First-principles data

## Sc2CuAl3 (space group P63/mmc)
r2SCAN results
density: 3.81 g/cm³
energy above competing phases: 0 meV/atom
cohesive energy: 4.30 eV/atom
states at Fermi level: 0.66 per eV per atom

## cesium indium oxide CsInO2 (space group C2/c, No. 15)
r2SCAN results
density: 4.69 g/cm³
energy above competing phases: 122 meV/atom
cohesive energy: 3.75 eV/atom

## lithium beryllium hydride LiBeH2 (space group P4/mmm, No. 123)
r2SCAN results
density: 1.06 g/cm³
energy above competing phases: 329 meV/atom
cohesive energy: 2.50 eV/atom
states at Fermi level: 0.15 per eV per atom

## AsNaNiO4 (space group R-3, No. 148)
r2SCAN results
density: 3.94 g/cm³
energy above competing phases: -10 meV/atom
cohesive energy: 4.40 eV/atom

## manganese iron indium oxide MnFeIn2O6 (space group P1, No. 1)
r2SCAN+U results
density: 6.37 g/cm³
energy above competing phases: 51 meV/atom

## potassium nickel oxide KNiO2 (space group Pmmn, No. 59)
r2SCAN+U results
density: 3.85 g/cm³
energy above competing phases: 93 meV/atom

## YScGe3 (space group C2221)
r2SCAN results
density: 5.63 g/cm³
energy above competing phases: 42 meV/atom
cohesive energy: 4.69 eV/atom
states at Fermi level: 0.34 per eV per atom

## Cs2NiO4 (space group C2/c, No. 15)
r2SCAN+U results
density: 4.10 g/cm³

## perovskite RbMnF3 (space group Pm-3m)
r2SCAN+rVV10 results
density: 4.39 g/cm³
energy above competing phases: -30 meV/atom
cohesive energy: 4.43 eV/atom
observed: density = 4.3 g/cm³ (298 K, X-ray density)

## cesium rubidium protactinium selenide CsRbPa2Se6 (space group Amm2, No. 38)
r2SCAN results
density: 5.75 g/cm³
energy above competing phases: 9 meV/atom
cohesive energy: 4.56 eV/atom

## CsLiCd3O4 (space group Cm)
r2SCAN results
density: 6.24 g/cm³
energy above competing phases: 33 meV/atom
cohesive energy: 3.22 eV/atom

## magnesium nickel carbide MgNi3C (space group Pm-3m, No. 221)
r2SCAN results
density: 6.51 g/cm³
cohesive energy: 4.77 eV/atom
states at Fermi level: 0.96 per eV per atom

## titanium niobium nitride Ti2NbN2 (space group Immm, No. 71)
r2SCAN results
density: 6.17 g/cm³
energy above competing phases: 60 meV/atom
cohesive energy: 6.57 eV/atom
states at Fermi level: 0.52 per eV per atom

## strontium chromium rhenium oxide Sr2CrReO6 (space group Fm-3m, No. 225)
r2SCAN results
density: 7.11 g/cm³
cohesive energy: 5.77 eV/atom
states at Fermi level: 0.257 per eV per atom

## Cr2CuO12S2 (space group P2_1/c, No. 14)
r2SCAN results
density: 3.44 g/cm³
energy above competing phases: 30 meV/atom
cohesive energy: 4.49 eV/atom

## intermetallic LaMnAl (space group P4/nmm, No. 129)
r2SCAN results
density: 4.93 g/cm³
energy above competing phases: 32 meV/atom
cohesive energy: 3.87 eV/atom
states at Fermi level: 0.41 per eV per atom

## KRhF7 (space group C2/m)
r2SCAN results
density: 3.39 g/cm³
energy above competing phases: 61 meV/atom
cohesive energy: 3.16 eV/atom

## SrCu2Sb2 (space group P4/nmm)
PBE results
density: 6.63 g/cm³
energy above competing phases: -11 meV/atom
cohesive energy: 3.25 eV/atom
states at Fermi level: 0.33 per eV per atom

## Bi3GeNi6S4 (space group Cm, No. 8)
r2SCAN+rVV10 results
density: 8.07 g/cm³
energy above competing phases: 29 meV/atom
cohesive energy: 4.15 eV/atom
states at Fermi level: 0.29 per eV per atom

## lithium tin selenide Li2SnSe3 (space group Cc, No. 9)
PBE results
density: 3.88 g/cm³
energy above competing phases: -17 meV/atom
cohesive energy: 3.21 eV/atom
observed: Li2SnSe3 (monoclinic): density = 4.078 g/cm³ (single crystal, calculated from X-ray cell)

## NaBaP (space group F-43m)
r2SCAN+rVV10 results
density: 3.27 g/cm³
cohesive energy: 3.23 eV/atom

## manganese vanadium oxide MnVO3 (space group Cc, No. 9)
r2SCAN+rVV10 results
density: 5.06 g/cm³
energy above competing phases: 41 meV/atom
cohesive energy: 5.80 eV/atom
states at Fermi level: 0.16 per eV per atom

## KErO2 (space group R-3m)
HSE06 results
density: 6.33 g/cm³
energy above competing phases: -137 meV/atom
observed: density = 6.25 g/cm³ (α-NaFeO2 type, X-ray density)

## cobalt oxide Co7O8 (space group I-4m2, No. 119)
r2SCAN+U results
density: 4.85 g/cm³